Simulation summary

We ran PET-OMAD-S (machine-learned potential) on ordered Zr0.2Ti0.8C [#87] and found that its volume is 11 Å^3/atom.
When La2PtS [#166] is calculated with HSE06 hybrid DFT, the volume is 27 Å^3/atom.
When Rb2LiIrCl6 [#87] is calculated with PET-MAD-S 1.6 (machine-learned potential) (remark: doubtful), the volume is 24 Å^3/atom.
We ran DFT (PBEsol) on ordered In0.5Ga0.5S0.5Se0.5 [#31] and found that its volume is 23 Å^3/atom.